Calculated properties

GGA-PBEsol run on Co2 Cu5 Pt1 (Cmmm), Ru(Co) center (next to 2 Co and 10 Cu), substituted fraction x = 1/8 finished: substitution energy = 0.5 eV
HSE06 hybrid DFT run on As3 Cu1 Sn2 (Cc), (010) surface, 12.4 Å thick layer finished: ionization potential = 4.6 eV
GGA-PBEsol run on Rh1 Si3 Y3 (P-1), Pt(Rh) center, substituted fraction x = 1/4 finished: density of states within about 0.4 eV of the Fermi level = 0.593 states/eV per atom
r2SCAN meta-GGA run on Ba2Fe2OSe2F2 (I4/mmm), (100) surface, 8.2 Å film finished: magnetic moment = 0.9 μB/atom
HSE06 hybrid DFT run on ScTaO4 (Pmn21), (100) surface, 5.9 Å film finished: surface energy = 0.5 J/m2
PBEsol+D3 run on Ga2 Ge1 Mg1 N4 (I-42m), (100) surface, 4.6 Å thick layer (remark: doubtful: it includes the strain energy of another functional's geometry) finished: surface energy = 3.3 J/m2
PET-MAD-S 1.6 (machine-learned potential) run on Fr1 Lu1 S2 (P6_3/mmc), (11-20) surface, 7.9 Å thick layer finished: surface energy = 0.5 J/m2
rMS-RPBEl run on Co2 Hf1 Si2 (I4/mmm), Ir(Hf) center, substituted fraction x = 1/5 (remark: doubtful: it includes the strain energy of another functional's geometry) finished: substitution energy = 3.6 eV
Stillinger-Weber (force field) run on Hg3 S1 Te2 (Imm2) finished: volume = 31 Å³/atom
r2SCAN meta-GGA run on gallium tantalate (I4_1md), (100) surface, 9.8 Å thick layer finished: surface energy = 1.2 J/m2
DFT-LDA run on ordered Sn0.5Ge0.5S0.75Se1.25 (P3m1), V(Ge)[0] center (next to 6 Se), 36-atom supercell, elemental reference states finished: formation energy = 2.2 eV
GGA-PBEsol run on Ga3 Ti5 (C2/c) (remark: doubtful: it relaxed to a cell whose proportions differ from the given one's by over 8%) finished: density of states within about 0.4 eV of the Fermi level = 1.050 states/eV per atom, spin polarisation near the Fermi level = -6.81 %, largest spin moment on one atom = 0.383 μB
HSE06 hybrid DFT run on Co1 Ru1 Sc6 (I4/mmm), (100) surface, 6.7 Å thick layer (remark: doubtful) finished: work function = 3.4 eV
GGA-PBEsol run on Al5 Ir4 Rh1 (P4/mmm) finished: density of states within about 0.2 eV of the Fermi level = 0.241 states/eV per atom, shear modulus (Hill average) = 117.4 GPa, Young's modulus (Hill average) = 303.0 GPa, elastic constant C11 = 369.5 GPa, elastic constant C12 = 177.5 GPa, elastic constant C13 = 174.6 GPa
HSE06+D3 run on ordered SnCd0.5Hg0.5Se2 (Pm) finished: density = 5.836 g/cm³, mean distance to the nearest neighbour = 2.657 Å, mean distance from Hg to its 4 nearest neighbours = 2.650 Å, mean distance from Cd to its 4 nearest neighbours = 2.656 Å
HSE06 hybrid DFT run on Ag4 Au5 Zn4 (I4/m), (110) surface, 21.3 Å thick layer finished: density of states within about 0.2 eV of the Fermi level = 0.238 states/eV per atom